Simulation summary

| Compound | Space group | System | Method | Result |
|---|---|---|---|---|
| HfZrS6 | - | sheet | PET-OMAD-S+D3(BJ) (machine-learned potential) | ΔE_mix vs. isostructural 2D ZrS3 and 2D HfS3 -0.251 meV/atom |
| trigonal ordered ZnS0.75Se0.25 | #156 | - | HSE06@PBE | calculated E_g 2.93 eV |